## Ba2Mn(OH)6 (P21/c)
r²SCAN + SOC results
μ_orb of Mn (spins ∥ b): 0.002 Bohr magnetons
orbital magnetic moment of manganese with spins along [−0.23 0 1]: 0.002 Bohr magnetons

## ScCo3B (Pm-3m)
r²SCAN + SOC results
Sc orbital moment for magnetization along the c axis: -0.003 Bohr magnetons
Co orbital moment for magnetization along the c axis: 0.028 Bohr magnetons
B orbital moment for magnetization along the c axis: -0.003 Bohr magnetons
local orbital moment on Sc for spin quantisation along the a axis: -0.001 Bohr magnetons
local orbital moment on Co for spin quantisation along the a axis: 0.033 Bohr magnetons
local orbital moment on B for spin quantisation along the a axis: 0.001 Bohr magnetons

## Fe5 Mn1 (Amm2)
r²SCAN + SOC results
local orbital moment on Mn for spin quantisation along the a axis: 0.002 Bohr magnetons
Mn orbital moment for magnetization along the c axis: 0.001 Bohr magnetons

## Co2 Fe2 Ga1 In1 Ti2 (P-4m2)
r²SCAN + SOC results
Fe orbital moment for magnetization along the c axis: 0.054 Bohr magnetons

## Co1 Pd3 Pt4 (I4/mmm)
r²SCAN + SOC results
Co orbital moment for magnetization along the c axis: 0.088 Bohr magnetons
Pt orbital moment for magnetization along the c axis: 0.095 Bohr magnetons

## Fe1 Ni6 Sb1 (P-6m2)
r²SCAN + SOC results
Fe orbital moment for magnetization along the c axis: 0.055 Bohr magnetons
Sb orbital moment for magnetization along the c axis: -0.001 Bohr magnetons
local orbital moment on Fe for spin quantisation along the a axis: 0.064 Bohr magnetons
local orbital moment on Sb for spin quantisation along the a axis: -0.002 Bohr magnetons

## Al1 Fe2 Ga1 (I4/mmm)
r²SCAN + SOC results
Fe orbital moment for magnetization along the c axis: 0.056 Bohr magnetons
local orbital moment on Fe for spin quantisation along the a axis: 0.059 Bohr magnetons

## Ba2 F1 Fe1 O3 (P4/nmm)
r²SCAN + SOC results
Fe orbital moment for magnetization along the c axis: 0.019 Bohr magnetons
orbital magnetic moment of iron with spins along [110]: 0.020 Bohr magnetons

## Y3Fe7Ga2 (R-3m)
r²SCAN + SOC results
Ga orbital moment for magnetization along the c axis: -0.001 Bohr magnetons
local orbital moment on Ga for spin quantisation along the a axis: -0.003 Bohr magnetons

## TaFeNiRu (Pmmm)
r²SCAN + SOC results
μ_orb of Ta (spins ∥ b): -0.014 Bohr magnetons
μ_orb of Fe (spins ∥ b): 0.063 Bohr magnetons
μ_orb of Ni (spins ∥ b): 0.001 Bohr magnetons
μ_orb of Ru (spins ∥ b): 0.014 Bohr magnetons
Fe orbital moment for magnetization along the c axis: 0.041 Bohr magnetons

## MnP2S6 (R3)
r²SCAN + SOC results
Mn orbital moment for magnetization along the c axis: 0.003 Bohr magnetons
local orbital moment on Mn for spin quantisation along the a axis: 0.004 Bohr magnetons

## FePd8Zn2 (Immm)
r²SCAN + SOC results
local orbital moment on Fe for spin quantisation along the a axis: 0.066 Bohr magnetons
Fe orbital moment for magnetization along the c axis: 0.062 Bohr magnetons

## YFe4As2 (P42/mnm)
r²SCAN + SOC results
Y orbital moment for magnetization along the c axis: -0.017 Bohr magnetons
Fe orbital moment for magnetization along the c axis: 0.070 Bohr magnetons
local orbital moment on Y for spin quantisation along the a axis: -0.018 Bohr magnetons
local orbital moment on Fe for spin quantisation along the a axis: 0.074 Bohr magnetons

## Co1 Pd1 Rh1 Ta1 (Pmmm)
r²SCAN + SOC results
Ta orbital moment for magnetization along the c axis: 0.002 Bohr magnetons

## Mn4 Ni1 Pt5 (Pmmm)
r²SCAN + SOC results
Ni orbital moment for magnetization along the c axis: 0.027 Bohr magnetons

## C2 Ca1 Cr1 Mn1 (I-4m2)
r²SCAN + SOC results
Cr orbital moment for magnetization along the c axis: 0.014 Bohr magnetons
Mn orbital moment for magnetization along the c axis: 0.018 Bohr magnetons
local orbital moment on Mn for spin quantisation along the a axis: 0.006 Bohr magnetons